Simulation summary

* Nb11W5 (Pm-3m): r²SCAN computed SOC-corrected band gap 0.00 eV
* Li$_{2}$Ba$_{3}$TaO$_{6}$ (P-3m1): r²SCAN computed SOC-corrected band gap 0.00 eV